According to HSE, a pair made of chlorine substituting for oxygen and a missing aluminum atom in alpha-Al₂O₃ (R-3c) (charge -1, spin 1/2, about C1 symmetry, nucleus: Al with 6 O at 1.82 to 2.00 Å, 1.88 Å from the atom with the most spin) has a ²⁷Al C_Q of -2.55 MHz, an EFG asymmetry parameter η of 0.84, a site spin magnetisation (Voronoi-cell integration) of -0.004 electrons, a local s-channel spin population (PAW-sphere projection) of -0.002 electrons and a l = 1 component of the spin population in the atom's PAW sphere of -0.004 electrons.